Simulation summary

According to MACE-MPA-0 (machine-learned potential), CaCoNiP2 (I-4m2) (remark: without LO-TO splitting) has a highest-frequency Γ mode without LO–TO splitting of 306 cm-1.

At the DFT-PBE level, alpha-quartz SiO$_{2}$ (P3$_{2}$21, #154) (biaxially strained by +2% in the (0001) plane) shows a (0001) out-of-plane strain of -0.422 %.

At the DFT-PBE level, ZnMgO$_{2}$ (R3m, #160) (+1.6% (0001) biaxial strain, out-of-plane dimension fixed) shows an E$_{strain}$ of 5.639 meV per atom and an average of the two in-plane principal stresses (tension taken as positive) of 4.377 GPa.

According to DFT-PBEsol, Mn$_{2}$PBr (P3m1, #156) (constrained to the Mn$_{2}$PI lattice) has a DOS within ~0.2 eV of E$_{F}$ of 0.912 states/eV per atom, a mean Fermi velocity ⟨v$_{F}$⟩ of 1.730 10⁵ m/s, a spin polarization near E$_{F}$ of -63.80 % and a maximum site-projected spin moment of 4.056 μ_B.

According to DFT-PBE, Sn$_{2}$ZnMgO$_{6}$ (R3, #146) (+1.5% (0001) biaxial strain, out-of-plane dimension fixed) has an electron effective mass of 0.22 m_0.

According to PET-OMat-S (machine-learned potential), Pb$_{2}$Mo (P6$_{2}$22, #180) has a wavenumber of the lowest-lying optical phonon at the Brillouin zone centre (negative if imaginary) of 34.36 cm-1.

According to PBE0@PBE, Li$_{4}$Cl$_{3}$Br (C2/m, #12) (+2.4% (010) biaxial strain, out-of-plane dimension fixed) has a calculated band gap E$_{g}$ of 7.25 eV.

At the DFT-r2SCAN level, Zr$_{2}$Se$_{3}$Te (P$\bar{3}$m1, #164) shows a DOS within ~0.4 eV of E$_{F}$ of 0.143 states/eV per atom.

According to DFT-PBEsol, Ru$_{6}$ZrSrSi$_{4}$ (P6/mmm, #191) has a DOS within ~0.4 eV of E$_{F}$ of 0.850 states/eV per atom.

According to DFT-PBE, Ni$_{2}$PCl (P3m1, #156) (remark: doubtful: it includes the strain energy of another functional's geometry) has a formation energy of -0.13 eV/atom.

At the PBE+D3(BJ) level, Mo$_{3}$WS$_{5}$Se$_{3}$ (Pm, #6) ([010]–[001] shear strain: +4.5%) (remark: without LO-TO splitting) shows a highest-frequency Γ mode without LO–TO splitting of 448 cm-1.

According to DFT-PBE, VTa$_{2}$C$_{3}$ (P$\bar{3}$m1, #164) (uniaxial [0001] strain of -1.6%) has a cell volume per atom of 10.5 Å³/atom.

At the WC level, Nb$_{2}$TiWO$_{8}$ (Pm, #6) (uniaxial [001] strain of +1%) shows a DOS within ~0.4 eV of E$_{F}$ of 0.468 states/eV per atom.

At the revTPSS level, Ta3Hf2C5 (C2/m) shows a calculated band gap E$_{g}$ of 0.00 eV.

According to SevenNet-l3i5 (machine-learned potential), β-Ta (P4$_{2}$/mnm, #136) ([001] axis strained by -3%, remaining dimensions unchanged) has an E$_{strain}$ of 13.59 meV per atom and a σ$_{uniaxial}$ (tensile > 0) of -8.018 GPa.

At the PET-OMat-S (machine-learned potential) level, NiPd3 (Pm-3m) shows a Voigt–Reuss–Hill shear modulus of 54.14 GPa, a Hill-averaged Young's modulus of 145.8 GPa, an elastic constant C$_{11}$ of 197.2 GPa, an elastic constant C$_{12}$ of 139.1 GPa, an elastic constant C$_{44}$ of 82.07 GPa and a Poisson's ratio (Hill) of 0.347.

At the rev-vdW-DF2 level, PtN$_{6}$H$_{12}$O$_{4}$ (C2/m, #12) (remark: doubtful: the cells may be in different spin or electronic states, so their differences needn't come from the stated change) shows a cell volume per atom of 7.2 Å³/atom.

According to DFT-PBE, AlBN2 (R3m) (-1% biaxial strain in the (0001) plane) has a calculated direct gap E$_{g}$,dir of 3.901 eV.

According to PBE0@PBE, BaSiO3 (Amm2) (+2% biaxial strain in the (001) plane) has a calculated band gap E$_{g}$ of 5.28 eV.

According to PET-OMat-S (machine-learned potential), InGaSb2 (P3m1) has a Voigt–Reuss–Hill shear modulus of 20.95 GPa, a Hill-averaged Young's modulus of 53.35 GPa, an elastic constant C$_{11}$ of 68.41 GPa, an elastic constant C$_{12}$ of 27.88 GPa, an elastic constant C$_{13}$ of 19.28 GPa and an elastic constant C$_{33}$ of 83.21 GPa.

According to SevenNet-l3i5 (machine-learned potential), Cd$_{6}$S$_{5}$Te (P3m1, #156) has a Voigt–Reuss–Hill shear modulus of 14.69 GPa, a Hill-averaged Young's modulus of 40.10 GPa, an elastic constant C$_{11}$ of 69.77 GPa, an elastic constant C$_{12}$ of 42.08 GPa, an elastic constant C$_{13}$ of 35.72 GPa and an elastic constant C$_{33}$ of 78.55 GPa.

At the r2SCAN+rVV10 level, TiMo3Se4Te4 (P3m1) (remark: doubtful: it includes the strain energy of another functional's geometry) shows a formation energy of -0.58 eV/atom.

According to r2SCAN+rVV10, BaSrZr2O6 (Imm2) (at 16 GPa) has a cell volume per atom of 13.2 Å³/atom.

According to PET-OMat-S (machine-learned potential), CuNi$_{2}$Mo (Fm$\bar{3}$m, #225) has a formation energy of 0.09 eV/atom.